Computed values

According to the RPA on the bulk modulus (on r2SCAN's orbitals), CNb₂Sn MAX phase has a RPA bulk modulus of 178 GPa. Experiment gives it a bulk modulus of 180 GPa (MAX phase).